Calculated properties

1. tetragonal Nb4N3 (space group I4/mmm), F interstitial defect, most stable site, F taken from F2 gas: PBEsol on rescaled r²SCAN geometries (remark: not checked against measurements; the lowest interstitial has a host atom off its site, which may take a high barrier to reach) solution energy (without zero-point energy) -0.99 eV, solution energy (with zero-point energy from r2SCAN) -0.98 eV
2. As2Se3 glass, one NO molecule, at one cell's lowest site, centred 2.9 Å from the nearest atom of the undisturbed glass, closest contact N to Se 2.86 Å: r²SCAN+rVV10 (remark: not checked against measurements; a learned potential made the glass; the search can miss sites where the gas takes an electron or reacts) solution energy (from the free gas, negative if bound) -0.32 eV, zero-point correction to the solution energy 0.02 eV
3. cubic tungsten mononitride (space group Pm-3m), substitutional Hf impurity at the W site: DFT-r2SCAN (remark: not checked against measurements) solution energy (against bulk Hf and bulk W) -1.11 eV
4. cubic platinum dialuminide (space group Fm-3m), substitutional Si impurity at the Al site, rich limits set by the pure elements or spontaneous vacancies, ignoring other compounds: PBEsol on r²SCAN geometries (remark: not checked against measurements) solution energy (Pt-rich, Si from bulk Si) -1.02 eV, solution energy (Al-rich, Si from bulk Si) 0.28 eV
5. hexagonal palladium silicide (space group P-62m), substitutional Ge impurity at the Pd site, the lowest of the inequivalent sites: DFT-r2SCAN (remark: not checked against measurements) solution energy (against bulk Ge and bulk Pd) 2.05 eV
6. hexagonal tantalum diboride (space group P6/mmm), Si interstitial defect: RPBE on r²SCAN geometries (remark: not checked against measurements; it pushes an atom of B off its site) solution energy (against bulk Si) 7.58 eV
7. trigonal tantalum hemicarbide (space group P-3m1), substitutional Zn impurity at the Ta site, rich limits set by the pure elements or spontaneous vacancies, ignoring other compounds: PBEsol on r²SCAN geometries (remark: not checked against measurements) solution energy (Ta-rich, Zn from bulk Zn) 3.12 eV, solution energy (C-rich, Zn from bulk Zn) 2.12 eV
8. cubic ruthenium monosilicide (space group Pm-3m), Mn interstitial defect: optB86b-vdW on r²SCAN geometries (remark: not checked against measurements; it pushes an atom of Si off its site) solution energy (against bulk Mn) 5.71 eV
9. trigonal Ni2Al3 (space group P-3m1), substitutional Zr impurity at the Al site, the lowest of the inequivalent sites: RPBE on r²SCAN geometries (remark: not checked against measurements) solution energy (against bulk Zr and bulk Al) 1.04 eV
10. cubic titanium nitride (space group Fm-3m), substitutional Ca impurity at the Ti site: RPBE on r²SCAN geometries (remark: not checked against measurements) solution energy (against bulk Ca and bulk Ti) 2.25 eV
11. an extra Mo atom in amorphous ZrO2, charge +5, Fermi level at mid-gap, mean over cells' lowest sites: DD-PBE0 on r²SCAN geometries (remark: not checked against measurements; a learned potential made the glass) solution energy (against a free Mo atom) -6.37 eV
12. amorphous Hf2Si2O5N2, one H2O molecule, at one cell's lowest site, centred 2.45 Å from the nearest atom of the undisturbed glass, closest contact H to O 1.98 Å: rev-vdW-DF2 on r²SCAN+rVV10 geometries (remark: not checked against measurements; a learned potential made the glass; for the intact gas, which may also react with the glass) solution energy (from the free gas, negative if bound) -1.12 eV
13. an extra Zn atom in amorphous WSi2, relaxed from the largest voids, mean over sites: DFT-r2SCAN (remark: not checked against measurements; a learned potential made the glass; the glass settled further at some sites) solution energy (against bulk Zn) 0.23 eV
14. Pt (space group Fm-3m), interstitial S, most stable site, S next to 4 Pt, S taken from H2S with release of H2: DFT-r2SCAN (remark: not checked against measurements; run without spin, though r2SCAN would give the crystal moments; the small cell strains the interstitial, raising its energy) solution energy (without zero-point energy) 2.65 eV, solution energy (with zero-point energy) 2.60 eV
15. hexagonal titanium silicon carbide (space group P63/mmc), substitutional Ir impurity at the Si site: DFT-r2SCAN (remark: not checked against measurements) solution energy (against bulk Ir and bulk Si) 0.16 eV
16. cubic IrAl (space group Pm-3m), substitutional Mn impurity at the Ir site: PBEsol on r²SCAN geometries (remark: not checked against measurements; may not be converged with the cell's size) solution energy (against bulk Mn and bulk Ir) 0.61 eV